Computed values

Oxygen incorporated on the boron sublattice (OB) in aluminum boride (AlB2) (space group P6/mmm, hexagonal) (2.08% O-doped) was studied in r2SCAN meta-GGA, where its lattice constant a equals 3.007 Å, its lattice constant c equals 3.292 Å, its mean distance from the doped site to its 3 nearest neighbours equals 1.825 Å and its change in volume per atom equals 1.672 %.
the Ta-Mo compound Ta2Mo (space group P4/nmm, tetragonal) was studied in r2SCAN meta-GGA, where its lattice constant a equals 3.226 Å, its lattice constant c equals 9.916 Å, its density equals 14.73 g/cm³, its mean distance to the nearest neighbour equals 2.799 Å and its shortest distance between two atoms equals 2.745 Å.
niobium indium antimonide (Nb12InSb3) (space group Pmmm, orthorhombic) was studied in r2SCAN meta-GGA, where its lattice constant a equals 5.295 Å, its lattice constant b equals 5.300 Å and its lattice constant c equals 10.55 Å.
Silver incorporated on the rhodium sublattice (AgRh) in strontium rhodium aluminum silicide (SrRhAl4Si2) (space group P4/mmm, tetragonal) (12.5% Ag-doped) was studied in r2SCAN meta-GGA, where its lattice constant a equals 4.225 Å, its lattice constant c equals 8.288 Å, its mean distance from the doped site to its 8 nearest neighbours equals 2.619 Å and its change in volume per atom equals 0.706 %.